Simulation summary

dissociation of Al(C2H5)3* into Al(C2H5)2* and C2H5* on the Al/Ni-terminated NiAl(110) surface precovered with 22.4 Ni atoms per nm², in-plane cell area 0.94 nm²; optB88-vdW//rev-vdW-DF2 (remark: the same calculation in rev-vdW-DF2 missed its lab check on clean surfaces' barriers; the surface itself rearranges; the program warned about an electronic state; the layer rearranges into a lower form than its reference; no saddle was found on the path; a reactant or product has no intact minimum; further bonds break past the saddle); peak energy of the proposed reaction pathway with respect to the gaseous reactant -2.89 eV; E_max(covered) − E_max(clean) along the proposed path, each referenced to the gas -1.91 eV
BN (F-43m), interstitial F, charge +1, no free-carrier scattering, 1e20 defects/cm³; PBEsol (partly with r2SCAN force constants) + T-matrix and Boltzmann transport (remark: the same calculation in r2SCAN missed its lab check on dopants that give free carriers; the defect's scattering is probably a little low; from a small supercell, whose images affect the defect strongly); lattice contribution to the thermal conductivity at 200 K 815 W/mK; lattice contribution to the thermal conductivity at 400 K 380 W/mK; lattice contribution to the thermal conductivity at 600 K 298 W/mK
amorphous Ta2O5 with 4.7 OH per nm², MoOF4 adsorbed, 1.27 nm² cell; r2SCAN+rVV10 (remark: not checked against measurements; includes a surface proton's move; one patch of a glass that a learned potential made; the slab has a lower form); energy of molecular adsorption, with negative values meaning bound -1.78 eV
the gas-phase dissociation HfFCl → HfCl + F; CCSD(T)//ωB97X-D3(BJ) (remark: not checked against measurements; spin-contaminated); bond cleavage energy at 0 K 6.80 eV
gaseous GaMeBr, name: bromo(methyl)gallium; ωB97X-D3(BJ); q_Hirshfeld(Ga) 0.34 e; total Hirshfeld charge of the methyl group -0.10 e; q_Hirshfeld(Br) -0.24 e; unpaired spin population on gallium from Hirshfeld analysis 0.68; Hirshfeld spin on the Me ligand 0.20; unpaired spin population on bromine from Hirshfeld analysis 0.12
clean GaN(10-10), band of the Ga-O stretch of OH bonded to Ga (one mode per cell) at the reacting site after the step H2O(g) → OH* + H* (at two bonded surface atoms (bare Ga and bare N)), in-plane cell area of 1.3 nm²; rev-vdW-DF2 (remark: the product may have lower forms); harmonic frequency ω 634 cm^-1
the reaction Ni(CH2CHCH2)2* → Ni(CH2CHCH2)(CH2CHCH)* + H* on Ni-terminated δ-Ni2Si(100) (axes b < a < c); harmonic transition-state theory on rev-vdW-DF2 (remark: this method missed its lab check on barriers); base-10 logarithm of the forward reaction rate constant in s⁻¹ at 200 °C 8.1; base-10 logarithm of the forward reaction rate constant in s⁻¹ at 300 °C 9.0; base-10 logarithm of the forward reaction rate constant in s⁻¹ at 400 °C 9.6; log10 k_b (s⁻¹ per site, unit coverages) at 300 °C 8.6; log10 of the fraction of gas-phase collisions with the surface that lead to reaction at 300 °C 0.0
amorphous InGaZnO4 of low density (4.75 g/cm³), O atom (bonded to 1 Ga and 2 Zn; 3.96 Å from the defect) at interstitial H (charge -1; as H on metal; nearest metals Zn at 1.6 Å, Zn at 1.7 Å, Ga at 3.7 Å, In at 3.8 Å and Zn at 3.9 Å); r2SCAN meta-GGA (remark: not checked against measurements; a learned potential made the glass; usually not the lowest form at this charge; includes a lasting rearrangement of the glass; without the cell's charged background, about 0.2 eV higher per unit of positive charge; with the core hole its sign may differ); initial-state ΔBE(O 1s) vs. the O mean in the defect-free film -0.17 eV; O 1s binding energy shift in the initial-state approximation, relative to the same atom without the defect 0.03 eV
a-In-Zn-O (cation ratio In:Zn = 1:3), O atom (bonded to 2 In and 2 Zn; 2.77 Å from the defect) at an O vacancy holding two H (charge 0; as two H on metals; the missing O was bonded to 1 In and 3 Zn; nearest metals Zn at 1.9 Å, Zn at 2.1 Å, Zn at 2.2 Å, In at 2.3 Å and Zn at 3.0 Å); r2SCAN meta-GGA (remark: not checked against measurements; a learned potential made the glass; with the core hole its sign may differ); initial-state ΔBE(O 1s) vs. the O mean in the defect-free film -0.12 eV; O 1s binding energy shift in the initial-state approximation, relative to the same atom without the defect -0.04 eV
interstitial O in amorphous In-Ga-Zn oxide (In:Ga:Zn = 2:1:2), at a site where it rests at charge 0 as a peroxide ion, with O bonded to Ga at 2.12 Å, In at 2.23 Å, and O bonded to Ga at 1.94 Å, Zn at 1.97 Å; r2SCAN meta-GGA (remark: a learned potential made the glass; not checked against measurements, and a related check on crystals missed; a single hole may be bound too weakly; one site in one model); E_CBM - E(0/-) 0.41 eV; E_CBM - E(-/2-) 0.71 eV; E(0/-) - E_VBM 0.84 eV; E(-/2-) - E_VBM 0.54 eV
rearrangement of adsorbed Ta(NH3)F2 to adsorbed Ta(NH2)(HF)F on the N-terminated (10-11) surface of ε-TaN; optB88-vdW//rev-vdW-DF2 (remark: this method puts whole depositions too far uphill); Δ_rE for separately adsorbed species 1.27 eV
Cl + Ar system (two neutral atoms in free space), collision: head-on, energy: CM frame, electronic state: lowest found; scalar-relativistic ωB97M-V (remark: not checked against measurements); distance of closest approach r_0 at E = 1 eV 2.200 Å; distance of closest approach r_0 at E = 3 eV 1.920 Å; distance of closest approach r_0 at E = 10 eV 1.583 Å; distance of closest approach r_0 at E = 30 eV 1.255 Å; distance of closest approach r_0 at E = 100 eV 0.967 Å; distance of closest approach r_0 at E = 300 eV 0.701 Å
isolated Rh adatom on Rh(111) with 0.25 ML I; transition-state theory on PBEsol (remark: not checked against measurements; the added element's arrangement is assumed; the prefactor is assumed, and may be tenfold off); hopping rate per path in the easiest direction at 25 °C 1.3e+09 s⁻¹; hopping rate per path in the easiest direction at 100 °C 8.8e+09 s⁻¹; hopping rate per path in the easiest direction at 250 °C 8.7e+10 s⁻¹; hopping rate per path in the easiest direction at 400 °C 3.3e+11 s⁻¹
Fe (Im-3m), cleavage through a sheet of Sb on Fe sites in the (110) plane, 4.55 Sb per nm² or 1 per 4 primitive cells of the plane, neutral cell, cut between atomic planes 1.97 Å apart, with Sb in the crystal before cleaving; DFT (PBEsol); Sb Bader charge 0.10 e; minimum Sb-Fe distance 2.415 Å; atomic magnetic moment of antimony 0.09 μB; elongation along the sheet normal 0.22 Å
RhCl(CO)2* → Rh(CO)2* + Cl* on Al/Rh-terminated RhAl(110); rev-vdW-DF2 (remark: this method missed its lab check; it probably has a faster way to split; no saddle was found on the path); forward barrier on the proposed reaction coordinate, measured from the adsorbed reactant 0.14 eV; peak energy of the proposed reaction pathway with respect to the gaseous reactant -3.20 eV
polar Pca2₁ phase of HfO2 with 6.25 cat.% La and compensating vacancies on 1.56% of O sites, film orientation (111), -3% biaxial strain, Hf30La2O63 simulation cell, one quasi-random structure; HSE06 on r2SCAN+rVV10 geometries (remark: not checked against measurements); calculated band gap E_g (counting any defect levels) 5.23 eV